DFT results

Formula  Space group  Method  Remark  Result
L12 ScIr3  Pm-3m  RPBE + Boltzmann transport  the same calculation in r2SCAN missed its lab check  intrinsic (phonon-limited) resistivity ρ at 295 K 23.0 μΩ cm; intrinsic (phonon-limited) resistivity ρ at 373 K 28.8 μΩ cm
cubic Laves phase Al2La  -  r2SCAN + spin-orbit coupling + Boltzmann transport  the same calculation in r2SCAN missed its lab check  intrinsic (phonon-limited) resistivity ρ at 295 K 52.1 μΩ cm; intrinsic (phonon-limited) resistivity ρ at 373 K 66.8 μΩ cm
Ta3B4  Immm  r2SCAN + Boltzmann transport  this method missed its lab check  a-axis phonon-limited resistivity at 295 K 7.63 μΩ cm; phonon-limited electrical resistivity along b at 295 K 10.1 μΩ cm; c-axis phonon-limited resistivity at 295 K 11.1 μΩ cm; ρ_ph,avg at 295 K (average over directions) 9.39 μΩ cm